First-principles data

With r2SCAN with independent particles and HSE06's gap, where absorption reaches 1 per μm, we obtain for CdCN₂ (space group R3̄m) (gap: HSE06, wavelength: 589, thickness: 500) (remark: by direct transitions alone, 1.14 eV above the indirect gap) a threshold energy hν for an absorption coefficient of 1 per micron of 4.77 eV.
Calculations on delafossite CuScO2 (space group R-3m) with r2SCAN with independent particles and HSE06's gap, where absorption reaches 1 per μm (remark: by direct transitions alone, 0.05 eV above the indirect gap) yield a threshold energy hν for an absorption coefficient of 1 per micron of 3.65 eV.
With r2SCAN with independent particles and HSE06's gap, where absorption reaches 1 per μm, we obtain for Sr₃Sn₂GeTe₆ (space group Pm) (gap: HSE06, wavelength: 589, thickness: 500) a threshold energy hν for an absorption coefficient of 1 per micron of 1.12 eV.
Calculations on Ga₃IrSeS₂ (space group Cm) (gap: HSE06, wavelength: 589, thickness: 500) with r2SCAN+rVV10 with independent particles and HSE06's gap, where absorption reaches 1 per μm (remark: by direct transitions alone, 0.35 eV above the indirect gap) yield a threshold energy hν for an absorption coefficient of 1 per micron of 2.73 eV.
With r2SCAN+rVV10 with independent particles and HSE06's gap, where absorption reaches 1 per μm, we obtain for Cu6W5S10Br6 (space group Cm) (remark: by direct transitions alone, 0.48 eV above the indirect gap) a threshold energy hν for an absorption coefficient of 1 per micron of 2.67 eV.
With r2SCAN with independent particles and r2SCAN's gap, where absorption reaches 1 per μm, we obtain for CsAg₂HS₂ (space group P3m1) a threshold energy hν for an absorption coefficient of 1 per micron of 0.79 eV.
Calculations on NaInSe₂ (space group R3̄m) with r2SCAN+rVV10 with independent particles and HSE06's gap, where absorption reaches 1 per μm (remark: by direct transitions alone, 0.61 eV above the indirect gap) yield a threshold energy hν for an absorption coefficient of 1 per micron of 2.45 eV.
With r2SCAN+rVV10 with independent particles and HSE06's gap, where absorption reaches 1 per μm, we obtain for SrAuTeF (space group P4/nmm) a threshold energy hν for an absorption coefficient of 1 per micron of 1.56 eV.
Calculations on Ba2UO2I2F4 (space group I4/mmm) with an independent-particle absorption spectrum (r2SCAN, shifted to HSE06's gap) (remark: by direct transitions alone, 0.09 eV above the indirect gap) yield a threshold energy hν for an absorption coefficient of 1 per micron of 3.16 eV.
Calculations on HgIn₂S₂ (space group P3̄m1) with r2SCAN+rVV10 with independent particles and HSE06's gap, where absorption reaches 1 per μm (remark: by direct transitions alone, 0.37 eV above the indirect gap) yield a threshold energy hν for an absorption coefficient of 1 per micron of 1.62 eV.
Calculations on K2PdCl4 (space group P4/mmm) with r2SCAN+rVV10 with independent particles and HSE06's gap, where absorption reaches 1 per μm (remark: by direct transitions alone, 1.49 eV above the indirect gap) yield a threshold energy hν for an absorption coefficient of 1 per micron of 4.58 eV.
With an independent-particle absorption spectrum (r2SCAN, shifted to HSE06's gap), we obtain for half-Heusler TiPtSn (remark: by direct transitions alone, 0.87 eV above the indirect gap) a threshold energy hν for an absorption coefficient of 1 per micron of 2.18 eV.